DFT results

According to DFT-r2SCAN, Sb at the Fe position (Sb_Fe) (15-fold site) in η-Fe₅Si₃ (substituted fraction x = 1/20) (remark: doubtful) has a total spin moment per cell of 33.9 μ_B.